Simulation summary

compound & functional & remark & result \\
\hline
film of largely disordered OsZr on ZrO$_2$, with 7 O/nm² at the interface & r2SCAN with HSE06 band edges & a learned potential made the glass; doubtful & hole barrier height 4.139 eV \\
hexagonal PbI$_2$(0001) [4H polytype] with an antifluorite Ir$_2$P(111) overlayer & r2SCAN+rVV10 with HSE06 band edges & this method failed a lab check: a barrier's change between two metals on one substrate & hole barrier height 1.12 eV \\
film of Ba$_3$Bi on HfO$_2$ & r2SCAN with HSE06 band edges & a learned potential made the glass; doubtful & hole barrier height 4.656 eV \\
film of crystalline HfMoC$_2$ on HfO$_2$, with 4.5 O/nm² at the interface & r2SCAN with HSE06 band edges & a learned potential made the glass; doubtful & hole barrier height 3.918 eV \\
Mg3Ni on amorphous SiO2 & r2SCAN with HSE06 band edges & a learned potential made the glass; doubtful & hole barrier height 5.768 eV \\
film of Zn$_3$Sb on Al$_2$O$_3$ & r2SCAN with HSE06 band edges & a learned potential made the glass; doubtful & hole barrier height 4.477 eV \\
AlPO$_4$ gate dielectric on 4H-SiC & r2SCAN with hybrid band edges & a learned potential made the glass & hole injection barrier 2.503 eV \\
film of crystalline HfTiN$_2$ on HfO$_2$, with 2 O/nm² at the interface & r2SCAN with HSE06 band edges & a learned potential made the glass; doubtful & hole barrier height 3.854 eV \\
film of crystalline AlMo on HfO$_2$, with 7 O/nm² at the interface & r2SCAN with HSE06 band edges & a learned potential made the glass; doubtful & hole barrier height 4.041 eV \\
film of AuTa on SiO$_2$ & r2SCAN with HSE06 band edges & a learned potential made the glass; doubtful & hole barrier height 4.927 eV \\
film of largely disordered Pb$_3$Pd on ZrO$_2$, with 7 O/nm² at the interface & r2SCAN with HSE06 band edges & a learned potential made the glass; doubtful & hole barrier height 3.187 eV \\
film of largely disordered Be$_3$Al on HfO$_2$ & r2SCAN with HSE06 band edges & a learned potential made the glass; doubtful & hole barrier height 4.325 eV \\
film of largely disordered Al$_3$Ti on Al$_2$O$_3$, with 7 O/nm² at the interface & r2SCAN with HSE06 band edges & a learned potential made the glass; doubtful & hole barrier height 4.868 eV \\
film of crystalline MoRu on HfSiO$_4$, with 4.5 O/nm² at the interface & r2SCAN with HSE06 band edges & a learned potential made the glass; doubtful & hole barrier height 4.013 eV \\
film of Ru$_3$Ta on ZrO$_2$ & r2SCAN with HSE06 band edges & a learned potential made the glass; doubtful & hole barrier height 3.611 eV \\
amorphous Ta0.7Pr0.3O2.2 on GaN & r2SCAN with hybrid band edges & a learned potential made the glass; 4f levels left out & hole injection barrier 1.085 eV \\